ordered NaLi₂P₀.₅Sb₀.₅ (Pmm2, No. 25) | HISS+SOC | electron effective mass m* 0.53 m_e
TaSi (P6̄m2, No. 187) | PBEsol | ρ_0λ within the basal plane 10.05 10⁻¹⁶ Ω m² | ρλ figure of merit for c-axis transport 14.95 10⁻¹⁶ Ω m²
Mn2CoAl (P4mm) | HSE06 (remark: doubtful: it relaxed to a cell whose proportions differ from the given one's by over 8%) | D(E) averaged from about 0.2 eV below to about 0.2 eV above E_F 0.280 states/eV per atom | spin polarization around the Fermi energy -11.55 % | largest local magnetic moment (spin contribution) 4.397 Bohr magnetons
ScYCs₂S₄ (P3̄m1, No. 164) | r²SCAN | volume 27.5 A^3/atom